{"formula": "trigonal ordered Ga₀.₅Al₀.₅N", "sg": "P3m1, trigonal", "case": "+1.5% uniaxial strain along [0001]", "xc": "DFT (PBEsol)", "effective mass of electrons [m_e]": 0.22}
{"formula": "tetragonal Ba₂ZrPbO₆", "sg": "P4/mmm, tetragonal", "case": "+1% biaxial strain in the (110) plane, other dimensions held", "xc": "DFT (PBE)", "effective mass of electrons [m_e]": 0.29}
{"formula": "24R-SiC", "sg": "R3m, rhombohedral", "case": "+3% biaxial strain in the (0001) plane", "xc": "DFT (PBEsol)", "effective mass of electrons [m_e]": 0.40, "measured": "unstrained SiC (6H, P63mc): electron mass 0.69 m_e"}
{"formula": "Cd2Zn2S3Se", "sg": "R3m", "case": "+1.5% uniaxial strain along [0001]", "xc": "DFT (PBEsol)", "effective mass of electrons [m_e]": 0.10}